| Compound | Method | γ_surf [J/m2] | Clearing chemical potential [eV] | Surface stress (mean) [N/m] | Distance to the nearest phase boundary [eV] |
|---|---|---|---|---|---|
| C in Si(001) at +1.2% strain under Sb at Δμ = −0.42 eV | r2SCAN | 0.724 | -1.10 | -0.0940 | 0.68 |